Calculated properties

| Compound | Symmetry | Method | Remark | Formation energy from the elements [eV/atom] |
|---|---|---|---|---|
| Ti3MoSi4 | Pm, #6 | DFT (PBE) | doubtful: it includes the strain energy of another functional's geometry | -0.64 |